Computed values

| formula | theory | remark | result |
|---|---|---|---|
| cubic BAs(111)A covered by hexagonal Zr3Al3C5(0001), lattice match 2 | r2SCAN+rVV10 with HSE06 band edges | this method failed a lab check: a barrier's change between two metals on one substrate | electron barrier 1.50 eV; hole barrier 0.258 eV |
| CuAu(101) on Mo2N(101) (anti-anatase structure) | r2SCAN+rVV10 | - | work of separation 2.23 J/m²; work of adhesion (at most twice the metal's surface energy) 2.23 J/m²; contact angle 54.3 degrees; spacing 2.05 Å |